Calculated properties

free-standing (-111) slab of monoclinic (P21/c) ZrO2 with 6 cation layers, beryllium doping in the innermost layers, 1 Be in place of Zr plus 1 O vacancy per 44 Å², bare surfaces by PBEsol on r²SCAN+rVV10 geometries (remark: not checked against measurements) => dopant solution energy per Be atom, wurtzite BeO consumed and monoclinic ZrO2 released 2.943 eV per Be, absolute difference in vacuum-level step between the doped and undoped films 0.28 eV
isolated slab of 6 cation layers cleaved from bulk rutile TiO2 (P42/mnm) along the (110) plane, 1 Be_Ti and 1 V_O in a bare 2×1 cell of 38 Å², dopants in the first subsurface cation layer by LDA on r²SCAN+rVV10 geometries (remark: not checked against measurements) => solution energy (taking up wurtzite BeO and giving off rutile TiO2) 2.309 eV per Be, dopant-induced shift in the vacuum-level step ΔE_vac (dopant side minus far side) 0.07 eV